Computed values

r2SCAN+rVV10 run on amorphous SiO2 with an areal OH density of 4.1 groups/nm², reaction O-H* + SiMe3(OEt) → O-SiMe3* + EtOH (first ligand exchange), surface cell area 1.45 nm² (remark: not checked against measurements; one patch of a glass that a learned potential made) finished: adsorption energy prior to reaction, negative for binding = -1.04 eV, reaction energy ΔE, separated reactants → separated products = -0.46 eV, ΔE_rxn from the separated reactants to the adsorbed products, prior to desorption = -1.14 eV, desorption energy E_des (gaseous product) = 0.68 eV
HSE06-D3(BJ)//r2SCAN+rVV10 with a ωB97M-V cluster correction run on Si(100)-2×1 with the dangling bond of every dimer atom saturated by one F, etch step (*Si)2(*SiF)SiF + HCl(g) → (*Si)2SiClF + *SiHF (HCl breaking the Si-Si dimer bond), 1.18 nm² supercell (remark: not checked against measurements) finished: pre-reaction adsorption energy (negative = favorable) = -0.19 eV, energy change on forming the product from the separated reactants = -1.21 eV
HSE06-D3(BJ)//r2SCAN+rVV10 run on clean (110)-oriented GaAs surface, reaction SiH4(g) → SiH3* + H* (dissociative adsorption; SiH3 goes to the As atom and H to the Ga atom) at two bonded surface atoms (bare Ga and bare As), surface cell area 1.35 nm² (remark: not checked against measurements) finished: adsorption energy prior to reaction, negative for binding = -0.47 eV, E(product) − E(separated reactants) = -0.84 eV
rev-vdW-DF2//r2SCAN+rVV10 run on Si0.5Ge0.5(100)-(2×1), with one Cl on each dimer atom, etch step (*Ge)(*Si)SiCl2 + HCl(g) → (*Si)SiCl3 + *GeH (HCl breaking the Si-Ge back bond; once the site has reacted with 1 Cl2), surface unit cell of 1.22 nm² (remark: not checked against measurements; includes the strain of a crowded layer; one random arrangement of the alloy) finished: pre-reaction adsorption energy, negative for a bound state = -0.16 eV, reaction energy from the separated reactants to the product, at the best site found = -0.40 eV